[r2SCAN] Nb2WMoC4 (11-20) (space group P3m1, No. 156), t_film = 5.9 Å: E_surf = 3.1 J/m2
[PBEsol] D03 Fe3Ga, nickel-for-gallium substitution, with 25% nickel: cell parameter a = 5.663 angstrom, average of the 8 shortest interatomic distances from the doping site = 2.418 angstrom, per-atom volume change ΔV/V0 = -0.182 %
[PBEsol] Y2CS (space group P63/mmc, No. 194) (remark: without LO-TO splitting): highest Γ-point phonon frequency = 536 1/cm
[HSE06] ZrCuSn (010) (space group Pnma, No. 62), t_film = 8.6 Å: vacuum work function = 4.2 eV
[r2SCAN+D3(BJ)] Ruddlesden–Popper Sr3V2O7, arsenic-for-oxygen substitution (site 2 of 3), 1/28 substitution: spin polarisation near the Fermi level = 87.87 %, net spin magnetisation per cell = 6.977 Bohr magnetons, largest local spin magnetic moment μ_spin = 1.023 Bohr magnetons
[PBEsol] Pb7S3Se3Te (space group P1, No. 1), neutral missing selenium atom (site 2 of 3), 28-atom simulation cell, with respect to the elemental phases: E_f = 2.2 eV
[r2SCAN+D3(BJ)] NaAgCl6 (space group P-1, No. 2): cell parameter a = 4.035 angstrom, cell parameter along the b axis = 6.728 angstrom, unit cell dimension c = 8.395 angstrom
[PBEsol] SnGeTe4 (space group I-4, No. 82): average volume per atom = 34 Å³ per atom
[r2SCAN] ScNiGa2 (space group Cmcm, No. 63): E_form = -0.7 eV/atom
[MACE-MPA-0 (machine-learned potential)] La2O (space group P4/mmm), (110) surface, 5.1 Å film: E_surf = 0.7 J/m2
[r2SCAN+rVV10] Zr5RuCo4 (110) (space group P4/mmm, No. 123), t_film = 4.5 Å (remark: doubtful: it includes the strain energy of another functional's geometry): E_surf = 2.1 J/m2
[PBEsol] RhPdZnGa, (110) film, about 8 Å thick, with Al for the outermost Ga: vacuum work function = 4.9 eV